Calculated properties

compound & symmetry & functional & formation energy per atom [eV/atom] \\
\hline
V4As3 & C2/m & DFT (PBEsol) & -0.52 \\